Computed values

| Crystal | Space group | System | Theory | Remark | Result |
|---|---|---|---|---|---|
| gas-phase dissociative ionization e⁻ + ReO(NMe2) → ReO + NMe2⁺ (rearranged) + 2 e⁻ | - | - | PBE0-D3(BJ)//ωB97X-D3(BJ) | not checked against measurements; a ground state's spin is unsure; lacks the spin-orbit correction | reaction threshold energy from thermochemistry at 0 K 9.84 eV |
| amorphous In-Ga-Zn-O (In:Ga:Zn = 1:3:2) | - | O atom (neighbours Ga at 1.87 Å (which has 4 O), Zn at 1.88 Å (3 O), In at 2.07 Å (5 O); 3.83 Å from the defect) at an O vacancy (charge 0; the missing O was bonded to 2 In, 1 Ga and 1 Zn; nearest metals In at 1.8 Å, Zn at 1.9 Å, In at 2.3 Å, Zn at 3.2 Å and Ga at 3.2 Å), broadening of 1 eV, energy axis shifted so the ZnO peak matches experiment | r²SCAN with a full core hole | such values missed their lab check; a learned potential made the glass; includes a lasting rearrangement of the glass | oxygen K-edge photoabsorption onset (defined by σ reaching 0.25 Mb) 531.94 eV; absorption-weighted mean photon energy ⟨E⟩ at the O K edge from 528 to 548 eV 538.90 eV; energy of the 1st of 2 peaks in the oxygen K-edge X-ray absorption spectrum 533.6 eV; O K-edge XAS peak position (peak 2 of 2) 537.6 eV |
| N* on clean GaSb(110) | - | coverage of 0.63 nm⁻² | ωB97M-V//r²SCAN+rVV10 | the same calculation in r2SCAN+rVV10 missed its lab check; a bond of the surface opens | adsorption energy E_ads (negative = exothermic) -3.34 eV; binding energy relative to ½ N2 (negative = more stable than ½ N2) 1.66 eV |
| an α-In2Se3-type monolayer of Al2Se3 | - | in a form that is polar, but stacked as AbBaC, on the polar form's lattice | r²SCAN+rVV10 | not checked against measurements | energy relative to the polar phase 0.20 meV per 5-atom cell |
| Pbcn-phase HfO2 with Ti substituting 6.25% of the cations | - | in-plane cell vectors of the polar phase's (001) plane scaled by +2% biaxial strain, own orientation of lowest energy, one special quasi-random Hf30Ti2O64 cell | LDA | not checked against measurements | pseudocubic lattice parameter, shortest axis 5.057 Å; intermediate pseudocubic lattice parameter 5.273 Å; longest cell edge in the pseudocubic setting 5.450 Å |
| cubic In2O3 | - | W-N pair (WIn–NO), charge +2, C1 symmetry, local vibrational mode: the 4th highest of 6, in a phonon gap | r²SCAN | its lab check passed, but had no case like this | harmonic ¹⁴N → ¹⁵N isotope shift for the defect N atom -1.4 cm-1 |
| Mo | Im-3m | interstitial N paired with Mn substituting for Mo, 108 atoms in the defect-free supercell | r²SCAN | not checked against measurements; the functionals find different magnetic states; this functional magnetizes the host in some of these cells, perhaps spuriously; the interaction reaches far, so further shells and periodic images may matter; only an order of magnitude, with no vibrational entropy | log10 of the equilibrium association constant K = [XY]/([X][Y]) in dilute solution at 100 °C (pair and free-solute concentrations per host atom) 10.8; log10 of the equilibrium association constant K = [XY]/([X][Y]) in dilute solution at 400 °C (pair and free-solute concentrations per host atom) 6.1 |
| AlCl3* decomposition to AlCl2* + Cl* over Al/Rh-terminated RhAl(110) with 15.8 atoms/nm² of predeposited rhodium | - | cell cross-section 1.01 nm^2 | harmonic transition-state theory on r²SCAN+rVV10//rev-vdW-DF2 | the same calculation in rev-vdW-DF2 missed its lab check on clean surfaces' barriers; may be too fast, as any rise to the separated fragments isn't counted | base-10 logarithm of the reactive sticking coefficient at 300 °C 0.0 |